Computed values

| compound | symmetry | method | result |
|---|---|---|---|
| V6CoAs | Pm-3 | r2SCAN meta-GGA | vanadium 3d occupation number per atom 4.0; mean energy of the filled vanadium 3d states measured from the Fermi level -1.73 eV; cobalt 3d occupation number per atom 7.7; mean energy of the filled cobalt 3d states measured from the Fermi level -2.37 eV; arsenic 4s occupation number per atom 1.5; mean energy of the filled arsenic 4s states measured from the Fermi level -12.76 eV |
| CuHg2GaSe4 | I-42m | r²SCAN+rVV10 | copper 3d occupation number per atom 9.8; mean energy of the filled copper 3d states measured from the Fermi level -1.67 eV; mercury 5d occupation number per atom 10; mean energy of the filled mercury 5d states measured from the Fermi level -7.05 eV; gallium 4s occupation number per atom 1.1; mean energy of the filled gallium 4s states measured from the Fermi level -7.90 eV |
| ScMg2Sn2 | Cmcm | r2SCAN meta-GGA | scandium 3d occupation number per atom 2.0; mean energy of the filled scandium 3d states measured from the Fermi level -1.54 eV; tin 5s occupation number per atom 1.6; mean energy of the filled tin 5s states measured from the Fermi level -7.24 eV; tin 5p occupation number per atom 3.1; mean energy of the filled tin 5p states measured from the Fermi level -2.70 eV |
| Rb2HgBe2Br6 | P-1 | r²SCAN+rVV10 | rubidium 4p occupation number per atom 6.0; mean energy of the filled rubidium 4p states measured from the valence band edge -9.82 eV; mercury 5d occupation number per atom 10; mean energy of the filled mercury 5d states measured from the valence band edge -4.20 eV; bromine 4p occupation number per atom 5.4; mean energy of the filled bromine 4p states measured from the valence band edge -1.97 eV |
| Na2Y2HfS6 | C2/m | r2SCAN meta-GGA | yttrium 4d occupation number per atom 1.8; hafnium 5d occupation number per atom 2.5; sulfur 3p occupation number per atom 4.8; mean energy of the filled sulfur 3p states measured from the valence band edge -1.73 eV |
| MgZr2Zn2 | Cmmm | r2SCAN meta-GGA | zirconium 4d occupation number per atom 3.6; mean energy of the filled zirconium 4d states measured from the Fermi level -1.31 eV; zinc 3d occupation number per atom 9.9; mean energy of the filled zinc 3d states measured from the Fermi level -7.15 eV |
| HfNbFe2 | Fm-3m | r2SCAN meta-GGA | hafnium 5d occupation number per atom 3.1; mean energy of the filled hafnium 5d states measured from the Fermi level -2.59 eV; niobium 4d occupation number per atom 4.3; mean energy of the filled niobium 4d states measured from the Fermi level -2.56 eV; iron 3d occupation number per atom 6.9; mean energy of the filled iron 3d states measured from the Fermi level -2.02 eV |
| C17H17BrN2 | P-1 | r²SCAN+rVV10 | bromine 4p occupation number per atom 5.0; mean energy of the filled bromine 4p states measured from the valence band edge -2.96 eV |